| Formula | Symmetry | System | Functional | Result |
|---|---|---|---|---|
| VSnS$_{2}$Se$_{2}$ | P3m1 | +2.25% biaxial strain in the (0001) plane | DFT (LDA) | density of states within about 0.2 eV of the Fermi level 0.367 states/eV per atom; spin polarisation near the Fermi level 77.99 %; largest spin moment on one atom 1.204 μB |
| A15 trivanadium silicide | - | +3% biaxial strain in the (001) plane | revPBE | density of states within about 0.2 eV of the Fermi level 1.246 states/eV per atom |